Simulation summary

At the PET-OMat-S (machine-learned potential) level, BaAgCu2 in R-3m shows a shear modulus (Hill average) of 14.26 GPa, a Young's modulus (Hill average) of 38.33 GPa, an elastic constant C11 of 82.03 GPa, an elastic constant C12 of 53.09 GPa, an elastic constant C13 of 15.30 GPa and an elastic constant C33 of 57.89 GPa. According to MACE-MPA-0 (machine-learned potential), tetragonal MgPtRhSc in P-42m has a shear modulus (Hill average) of 41.06 GPa, a Young's modulus (Hill average) of 111.5 GPa, a highest zone-centre vibration of the computed cell of 312.1 cm⁻¹, an energy relative to the F-43m order of 10.59 meV/atom and a Poisson's ratio (Hill average) of 0.358. According to SevenNet-l3i5 (machine-learned potential), rhombohedral Ag<sub>3</sub>AlNi<sub>3</sub> in R3m has a shear modulus (Hill average) of 26.55 GPa, a Young's modulus (Hill average) of 73.35 GPa, an elastic constant C11 of 143.4 GPa, an elastic constant C12 of 80.98 GPa, an elastic constant C13 of 74.88 GPa and an elastic constant C33 of 180.2 GPa. According to PET-OMat-S (machine-learned potential), trigonal AlNiRh in P3m1 has a shear modulus (Hill average) of 77.97 GPa, a Young's modulus (Hill average) of 202.2 GPa, an elastic constant C11 of 265.0 GPa, an elastic constant C12 of 115.6 GPa, an elastic constant C13 of 99.29 GPa and an elastic constant C33 of 336.7 GPa. According to SevenNet-l3i5 (machine-learned potential), HgMnSSe in Cm has a shear modulus (Hill average) of 11.92 GPa, a Young's modulus (Hill average) of 33.01 GPa, a Poisson's ratio (Hill average) of 0.385, a longitudinal speed of sound in a polycrystal of 3.313 km/s, a transverse speed of sound in a polycrystal of 1.433 km/s and an elastic Debye temperature of 162.2 K. At the PET-OMat-S (machine-learned potential) level, tetragonal FeGaMo<sub>2</sub>N in P4/mmm (keeping the Cr<sub>2</sub>FeGaN lattice) shows a shear modulus (Hill average) of 172.5 GPa, a Young's modulus (Hill average) of 455.2 GPa, an elastic constant C11 of 937.6 GPa, an elastic constant C12 of 270.0 GPa, an elastic constant C13 of 248.4 GPa and an elastic constant C33 of 524.4 GPa. According to PET-MAD-S 1.6 (machine-learned potential), tetragonal In<sub>6</sub>ScY in P4/mmm has a shear modulus (Hill average) of 23.89 GPa, a Young's modulus (Hill average) of 62.64 GPa, an elastic constant C11 of 81.38 GPa, an elastic constant C12 of 41.48 GPa, an elastic constant C13 of 42.39 GPa and an elastic constant C33 of 81.56 GPa. According to PET-MAD-S 1.6 (machine-learned potential), tetragonal BGaSb<sub>2</sub>Si<sub>4</sub> in I-4 has a shear modulus (Hill average) of 50.52 GPa, a Young's modulus (Hill average) of 125.3 GPa, an elastic constant C11 of 128.8 GPa, an elastic constant C12 of 54.85 GPa, an elastic constant C13 of 56.41 GPa and an elastic constant C33 of 129.6 GPa. According to r2SCAN, Cs2NaInBr6 in Fm-3m has a shear modulus (Hill average) of 10.74 GPa, a Young's modulus (Hill average) of 27.10 GPa, an elastic constant C11 of 37.24 GPa, an elastic constant C12 of 9.79 GPa and an elastic constant C44 of 9.11 GPa. At the SevenNet-l3i5 (machine-learned potential) level, BiHfSr2O6 in R3 shows a shear modulus (Hill average) of 57.80 GPa, a Young's modulus (Hill average) of 149.8 GPa, an elastic constant C11 of 233.0 GPa, an elastic constant C12 of 105.7 GPa, an elastic constant C13 of 85.64 GPa and an elastic constant C33 of 135.6 GPa. According to MACE-MPA-0 (machine-learned potential), tetragonal Cl<sub>2</sub>F<sub>2</sub>KMn in P4/mmm has a shear modulus (Hill average) of 25.16 GPa, a Young's modulus (Hill average) of 62.03 GPa, an elastic constant C11 of 101.2 GPa, an elastic constant C12 of 9.36 GPa, an elastic constant C13 of 14.85 GPa and an elastic constant C33 of 70.52 GPa. At the PET-OMat-S (machine-learned potential) level, monoclinic Hf<sub>2</sub>Pd<sub>9</sub>Pt<sub>3</sub>Sc<sub>2</sub> in Cm shows a shear modulus (Hill average) of 76.98 GPa, a Young's modulus (Hill average) of 200.8 GPa, an energy relative to the I4/mmm order of 0.435 meV/atom, a Poisson's ratio (Hill average) of 0.304, a longitudinal speed of sound in a polycrystal of 4.617 km/s and a transverse speed of sound in a polycrystal of 2.450 km/s. According to MACE-MPA-0+D3(BJ) (machine-learned potential), hexagonal Al<sub>3</sub>InTe<sub>4</sub> in P6<sub>3</sub>mc has a shear modulus (Hill average) of 12.72 GPa, a Young's modulus (Hill average) of 32.32 GPa, an elastic constant C11 of 59.14 GPa, an elastic constant C12 of 22.54 GPa, an elastic constant C13 of 12.09 GPa and an elastic constant C33 of 24.30 GPa. According to SevenNet-0 (machine-learned potential), La2NiSb in Pnma has a shear modulus (Hill average) of 14.82 GPa, a Young's modulus (Hill average) of 40.88 GPa, a Poisson's ratio (Hill average) of 0.379, a longitudinal speed of sound in a polycrystal of 3.324 km/s, a transverse speed of sound in a polycrystal of 1.468 km/s and an elastic Debye temperature of 163.1 K. According to MACE-MPA-0 (machine-learned potential), orthorhombic Ni<sub>2</sub>Pd<sub>3</sub>Pt<sub>4</sub> in Immm has a shear modulus (Hill average) of 64.95 GPa, a Young's modulus (Hill average) of 176.3 GPa, a Poisson's ratio (Hill average) of 0.357, a longitudinal speed of sound in a polycrystal of 4.362 km/s, a transverse speed of sound in a polycrystal of 2.057 km/s and an elastic Debye temperature of 281.8 K. At the PET-OMat-S (machine-learned potential) level, KGe6 in Cmcm shows a shear modulus (Hill average) of 19.39 GPa, a Young's modulus (Hill average) of 50.25 GPa, a Poisson's ratio (Hill average) of 0.296, a longitudinal speed of sound in a polycrystal of 3.819 km/s, a transverse speed of sound in a polycrystal of 2.056 km/s and an elastic Debye temperature of 235.1 K. According to PBEsol, monoclinic CdO<sub>3</sub>Sr<sub>2</sub> in C2/m has a shear modulus (Hill average) of 45.20 GPa, a Young's modulus (Hill average) of 118.6 GPa, a highest zone-centre vibration of the computed cell of 442.4 cm⁻¹, an energy relative to the Immm order of 5.646 meV/atom, a Poisson's ratio (Hill average) of 0.312 and a longitudinal speed of sound in a polycrystal of 5.227 km/s. According to MACE-MPA-0 (machine-learned potential), rhombohedral Co<sub>2</sub>NiSc<sub>4</sub>Zn in R-3m has a shear modulus (Hill average) of 46.72 GPa, a Young's modulus (Hill average) of 122.0 GPa, an elastic constant C11 of 164.8 GPa, an elastic constant C12 of 75.74 GPa, an elastic constant C13 of 75.46 GPa and an elastic constant C33 of 158.6 GPa. At the MACE-MPA-0 (machine-learned potential) level, orthorhombic sodium tellurate in Cmcm shows a shear modulus (Hill average) of 16.08 GPa, a Young's modulus (Hill average) of 41.65 GPa, a Poisson's ratio (Hill average) of 0.295, a longitudinal speed of sound in a polycrystal of 3.980 km/s, a transverse speed of sound in a polycrystal of 2.147 km/s and an elastic Debye temperature of 282.3 K. According to PET-MAD-S 1.6 (machine-learned potential), rhombohedral In<sub>8</sub>Pt<sub>6</sub>Si in R-3 has a shear modulus (Hill average) of 40.46 GPa, a Young's modulus (Hill average) of 108.5 GPa, an elastic constant C11 of 163.7 GPa, an elastic constant C12 of 90.06 GPa, an elastic constant C13 of 88.25 GPa and an elastic constant C33 of 158.3 GPa. At the PBEsol level, cubic LiPt<sub>3</sub> in Pm-3m (keeping the ErPt<sub>3</sub> lattice) shows a shear modulus (Hill average) of 48.25 GPa, a Young's modulus (Hill average) of 119.1 GPa, an elastic constant C11 of 127.3 GPa, an elastic constant C12 of 48.49 GPa, an elastic constant C44 of 55.24 GPa and a Poisson's ratio (Hill average) of 0.234. At the CHGNet 0.3.0 (machine-learned potential) level, Mg2MoO5 in C2 shows a shear modulus (Hill average) of 38.21 GPa, a Young's modulus (Hill average) of 98.61 GPa, a Poisson's ratio (Hill average) of 0.290, a longitudinal speed of sound in a polycrystal of 5.881 km/s, a transverse speed of sound in a polycrystal of 3.196 km/s and an elastic Debye temperature of 457.9 K. At the PBEsol level, half-Heusler InLiSi shows a shear modulus (Hill average) of 42.94 GPa, a Young's modulus (Hill average) of 102.4 GPa, an elastic constant C11 of 104.1 GPa, an elastic constant C12 of 31.16 GPa, an elastic constant C44 of 47.88 GPa and a Poisson's ratio (Hill average) of 0.192. According to r²SCAN+D3(BJ), β-indium monoselenide (starting from the P63/mmc structure) has a shear modulus (Hill average) of 14.76 GPa, a Young's modulus (Hill average) of 37.42 GPa, an elastic constant C11 of 69.38 GPa, an elastic constant C12 of 22.89 GPa and an elastic constant C13 of 11.05 GPa. According to MACE-MPA-0 (machine-learned potential), tetragonal FeMn<sub>2</sub>Ni<sub>2</sub>Pt in P4mm has a shear modulus (Hill average) of 58.61 GPa, a Young's modulus (Hill average) of 156.5 GPa, an elastic constant C11 of 230.3 GPa, an elastic constant C12 of 78.63 GPa, an elastic constant C13 of 162.3 GPa and an elastic constant C33 of 205.7 GPa. According to PET-OMat-S (machine-learned potential), NiAgIr6 in P4/mmm has a shear modulus (Hill average) of 109.7 GPa, a Young's modulus (Hill average) of 289.2 GPa, an elastic constant C11 of 374.3 GPa, an elastic constant C12 of 215.9 GPa, an elastic constant C13 of 207.7 GPa and an elastic constant C33 of 378.0 GPa. At the SevenNet-0 (machine-learned potential) level, RbPtO6I in P-31c shows a shear modulus (Hill average) of 18.41 GPa, a Young's modulus (Hill average) of 48.70 GPa, a highest zone-centre vibration of the computed cell of 604.6 cm⁻¹, an energy relative to the P312 order of 0.209 meV/atom, a Poisson's ratio (Hill average) of 0.323 and a longitudinal speed of sound in a polycrystal of 3.612 km/s. According to PET-OMat-S (machine-learned potential), orthorhombic Au<sub>2</sub>GeSe<sub>3</sub> in Imm2 has a shear modulus (Hill average) of 13.92 GPa, a Young's modulus (Hill average) of 38.46 GPa, a Poisson's ratio (Hill average) of 0.381, a longitudinal speed of sound in a polycrystal of 3.123 km/s, a transverse speed of sound in a polycrystal of 1.368 km/s and an elastic Debye temperature of 154.9 K. At the PBEsol level, tetragonal Bi<sub>2</sub>NiRuTi<sub>2</sub> in I-42d (keeping the Zr<sub>2</sub>RuNiBi<sub>2</sub> lattice) shows a shear modulus (Hill average) of 38.83 GPa, a Young's modulus (Hill average) of 101.2 GPa, an elastic constant C11 of 148.0 GPa, an elastic constant C12 of 53.98 GPa and an elastic constant C13 of 55.18 GPa. According to r2SCAN, Ca2MgAsN in P4/mmm has a shear modulus (Hill average) of 62.17 GPa, a Young's modulus (Hill average) of 145.6 GPa, an elastic constant C11 of 159.1 GPa, an elastic constant C12 of 18.00 GPa, an elastic constant C13 of 35.91 GPa and an elastic constant C33 of 167.1 GPa. According to HSE06, rhombohedral CsCuF<sub>6</sub> in R-3 has a shear modulus (Hill average) of 4.64 GPa, a Young's modulus (Hill average) of 12.10 GPa, an elastic constant C11 of 16.76 GPa, an elastic constant C12 of 5.83 GPa, an elastic constant C13 of 5.24 GPa and an elastic constant C33 of 27.99 GPa. At the PET-MAD-S 1.6 (machine-learned potential) level, hexagonal LiTe<sub>2</sub>V in P6<sub>3</sub>/mmc (keeping the LiNbTe<sub>2</sub> lattice) shows a shear modulus (Hill average) of 29.48 GPa, a Young's modulus (Hill average) of 70.37 GPa, an elastic constant C11 of 93.46 GPa, an elastic constant C12 of 16.08 GPa, an elastic constant C13 of 18.84 GPa and an elastic constant C33 of 57.34 GPa.